Si dangling bond (backed by three O) with added S near the interface of SiO2 on Si0.75Ge0.25(110) strained to Si, z = 4.3 Å into amorphous SiO<sub>2</sub>, with z = 0 at interface 2 by HSE06 (remark: one site in one model; shallow levels aren't counted; a lower structure may be missing) → stable charge with the Fermi level at the VBM of Si0.75Ge0.25 0.00 e, stable charge with the Fermi level at the CBM of Si0.75Ge0.25 -1 e